DFT results

formula, symmetry, method, density [g/cm³], cohesive energy [eV/atom], states at Fermi level [per eV per atom]
RhCuAs, "P4/nmm, No. 129", r2SCAN, 9.57, 4.24, 0.472